According to DFT-r2SCAN, diamond (carbon) has a bulk modulus of 451 GPa. In experiments on C (Fd-3m), the bulk modulus is 440 GPa (diamond).
According to DFT-r2SCAN, BaSr2Sn3O9 [P4/mmm, tetragonal] has a volume of 13.7 Å³ per atom.
According to DFT-PBE, ScCu2InO4 [P2/m, monoclinic] (under biaxial strain of -0.5% in the (001) plane) has a longest distance from In to its first shell of neighbours of 2.227 Å and a strain normal to the (001) plane of 0.304 %.
At the DFT-r2SCAN level, BeO [P42/mnm] (+2% biaxial strain in the (001) plane, other dimensions held) shows an energy relative to the unstrained cell of 8.268 meV/atom and a mean in-plane stress, positive in tension of 9.058 GPa.